Calculated properties

Crystal  Symmetry  System  Theory  Remark  Result
TiSnS3Se  -  neutral tin vacancy (VSn) in a sheet, 36-site supercell  r2SCAN meta-GGA  -  thickness between the outermost atoms 3.384 angstrom; average outward displacement of the defect's nearest neighbors 0.000 angstrom; maximum host-atom displacement 0.911 angstrom
SrAuO2  No. 12  neutral strontium vacancy (VSr), 24-site supercell  r2SCAN meta-GGA  -  average outward displacement of the defect's nearest neighbors 0.185 angstrom; maximum host-atom displacement 0.347 angstrom
beta′-Mg9Si5  -  platinum atom occupying a silicon lattice site (PtSi) (site 3 of 3), 1 in every 10 substituted  r2SCAN+rVV10  doubtful: it includes the strain energy of another functional's geometry  substitutional energy -1.1 eV
ordered MgZr0.5Ti0.5N2  No. 10  niobium atom occupying a zirconium lattice site (NbZr), 1 in every 4 substituted  GGA-PBEsol  -  substitutional energy 0.9 eV
Mo3Co2PtAl2  Pm  neutral Al-on-Pt antisite, 32-atom cell, from the pure elements  DFT-LDA  doubtful: it includes the strain energy of another functional's geometry  E_f 1.0 eV
RhCo5Ni2(100) surface  No. 59  d_slab = 4.0 Å  PET-OMat-S (machine-learned potential)  -  surface energy γ 2.0 J/m^2
CaLaAuZn  F-43m  (110) surface, 5.2 Å film  GGA-PBEsol  -  surface energy γ 0.8 J/m^2
Li3Ca3Zn5Sn  No. 44  -  PET-MAD-S 1.6 (machine-learned potential)  -  E_form -0.2 eV per atom
Sr2Pt3Zn6  -  film, in (10-10) orientation,, ~13 Å thick, indexed on the ordered crystal's axes, outermost Pt replaced by Pd  GGA-PBEsol  -  work function Φ 3.2 eV
Zr2MoAu  No. 123  -  r2SCAN+SOC  -  N(E) within ~0.2 eV of E_F 0.751 states/eV per atom; mean Fermi velocity ⟨v_F⟩ 3.890 10⁵ m/s
Ti2CoAl2  No. 107  neutral aluminum vacancy (VAl) (4-fold site), 25 atoms per supercell, pure elements as reference  r2SCAN meta-GGA  -  E_f 3.4 eV
CaSnN2  No. 122  carbon atom occupying a nitrogen lattice site (CN), 1 in every 16 substituted  MACE-MPA-0+D3(BJ) (machine-learned potential)  -  substitutional energy 2.4 eV
Mg4ScRh5(110) surface  No. 123  d_slab = 8.8 Å  HSE06 hybrid DFT  -  theoretical E_g 0.0 eV
Ca2Zn7Al  No. 115  lanthanum atom occupying a calcium lattice site (LaCa), 1 in every 8 substituted  r2SCAN+SOC  -  N(E) within ~0.4 eV of E_F 0.415 states/eV per atom
BaAu3Ge  I4mm  (100) surface, 9.5 Å film  r2SCAN meta-GGA  -  work function Φ 3.6 eV
C40 TaSi2  P6422  Re substituting for Ta, 1 in 18  GGA-PBEsol  -  substitutional energy 0.8 eV
LaZrPd2  No. 123  -  DFT-LDA  -  N(E) within ~0.2 eV of E_F 0.997 states/eV per atom; mean Fermi velocity ⟨v_F⟩ 3.652 10⁵ m/s
Ca3LaPt2Si2  No. 6  -  r2SCAN meta-GGA  -  cell volume per atom 25 Å3/atom
La2Sc2Bi2P(100) surface  No. 139  d_slab = 9.7 Å  r2SCAN meta-GGA  -  work function Φ 3.2 eV
ZrTiNb2Ge2  Fmm2  -  DFT-LDA  -  theoretical E_g 0.0 eV
NbRuNiAl  No. 119  neutral aluminum vacancy (VAl), 32 atoms per supercell, pure elements as reference  r2SCAN+rVV10  -  E_f 2.8 eV
ordered Pb2CdS1.5Se1.5(010) surface  No. 12  d_slab = 18.5 Å  r2SCAN meta-GGA  -  surface energy γ 0.4 J/m^2
MnAuO3  P21/m  neutral Au interstitial, 30-atom cell  HSEsol  not the ground state  theoretical largest E_g near the Fermi energy 1.312 eV; theoretical HOMO-LUMO energy gap ΔE_HL 1.312 eV; net spin magnetic moment per cell 25 Bohr magnetons; largest local spin magnetic moment μ_spin 4.140 Bohr magnetons
Fe4Ni5  I4/mmm  (100) surface, 3.8 Å film  EAM (force field)  -  surface energy γ 2.0 J/m^2
Ca4Ag2AuBi  No. 166  -  DFT-LDA  doubtful: it includes the strain energy of another functional's geometry  E_form -0.6 eV per atom
PdPbF6  R-3m  (11-20) surface, 7.3 Å film  r2SCAN+rVV10  -  valence band maximum below the vacuum level 8.8 eV
CsLiCd3O4  Cm  neutral Cd vacancy (site 3 of 3), 27-atom cell  MVS  -  net spin magnetic moment per cell 1.999 Bohr magnetons; largest local spin magnetic moment μ_spin 0.279 Bohr magnetons
Sc3AlAs4S16  No. 82  -  M05  -  theoretical E_g 3.3 eV
milotaite (PdSbSe)  -  neutral carbon interstitial defect (C_i), 24 atoms per supercell, pure elements as reference  r2SCAN meta-GGA  -  E_f 4.2 eV
ZnSeF(100) surface  No. 5  d_slab = 6.8 Å  r2SCAN+D3(BJ)-ATM  doubtful: it includes the strain energy of another functional's geometry  surface energy γ 0.2 J/m^2
LaNi4Si2(101) surface  No. 140  d_slab = 12.8 Å  OFR2  doubtful: it includes the strain energy of another functional's geometry  surface energy γ 1.7 J/m^2
Ge2PtS2Te2  No. 12  -  vdW-DF-cx  -  theoretical lowest direct bandgap 0.435 eV